Calculated properties

formula  system  theory  remark  stable charge state at the VBM of Si0.5Ge0.5 [e]  stable defect charge state at E_F = E_C of Si0.5Ge0.5 [e]
single silicon vacancy near the boundary between SiO2 and (001) Si0.5Ge0.5 epitaxially strained to Si  0.6 Å deep in the a-SiO2 layer measured from interface 1, bonded to 1 Ge, 2 O and 1 Si  TASK  one site in one model; shallow levels aren't counted; its rebonding leaves an atom further out short of a bond  -1  -2